Simulation summary

DFT (LDA) run on Tl3BiS4 (I4/mmm) finished: volume = 24 Å³ per atom
DFT (PBEsol) run on Th2P2Se (P-3m1) finished: lowest optical phonon at the zone centre (negative if imaginary) = 74.84 cm⁻¹
HISS run on FeIr2Rh (I-4m2) (remark: without LO-TO splitting) finished: top optical phonon = 229 cm⁻¹
hybrid DFT (HSE06) run on K2NaLuF6 (I4/m) finished: volume = 16 Å³ per atom
DFT (PBEsol) run on Au3In2Sn (R32) (remark: without LO-TO splitting) finished: top optical phonon = 154 cm⁻¹
DFT (PBEsol) run on Ag2HgBr2I2 (P1) (remark: without LO-TO splitting) finished: top optical phonon = 147 cm⁻¹
r2SCAN+rVV10 run on AuAlS2 (P2/c), +2.25% uniaxial strain parallel to [001] finished: volume = 19 Å³ per atom
DFT (r2SCAN) run on Mg2CdHgSe4 (I-4) finished: static permittivity = 10
HLE17 run on LiSbTe2 (R-3m) finished: mean electron mass = 0.22 electron masses
PET-OMAD-S (machine-learned potential) run on Sn2SiC3 (Imm2) finished: mean lattice thermal conductivity at 300 K = 85.59 W/(m K), mean lattice thermal conductivity at 300 K with a single isotope of each element = 128.6 W/(m K)
DFT (PBEsol) run on GaAlN2 (P3m1) finished: hole mass (harmonic mean over directions) = 0.681 m_e, shear modulus (Hill average) = 112.1 GPa, Young's modulus (Hill average) = 282.4 GPa, elastic constant C11 = 361.7 GPa, elastic constant C12 = 133.1 GPa
vdW-DF3-opt2 run on HfIrRh2 (P4/mmm) finished: calculated band gap = 0.0 eV
rVV10 run on CdI2-type SiS2, under biaxial strain of +1.5% in the (0001) plane finished: calculated smallest direct gap = 1.840 eV
DFT (PBEsol) run on YInAl2N4 (I-4), (001) in-plane biaxial strain of +4.5%, no out-of-plane cell relaxation (remark: without LO-TO splitting) finished: top optical phonon = 592 cm⁻¹
hybrid DFT (HSE06) run on Co4PtAl5 (P4/mmm), shear strain of +2.25% between the [110] and [001] directions finished: density of states within about 0.2 eV of the Fermi level = 0.129 states/eV per atom, energy relative to the unstrained cell = 2.258 meV/atom, shear stress = 2.777 GPa
DFT (PBEsol) run on Al7P4Sb3 (R3) finished: energy of formation = -0.3 eV per atom